Simulation summary

We ran r2SCAN + T-matrix and Boltzmann transport on the As interstitial (As<sub>i</sub>) in wurtzite OZn (P6<sub>3</sub>mc) (q = +3, without phonon-carrier scattering, orientational average) (remark: this method missed its lab check on dopants that give free carriers; the defect's scattering is probably a little low; its structure depends on the supercell's size) and found that its threshold defect concentration (lowering the lattice thermal conductivity at 300 K by 10%) is 4.8e+18 cm⁻³ and its threshold defect concentration (lowering the lattice thermal conductivity at 300 K by 50%) is 6.7e+19 cm⁻³.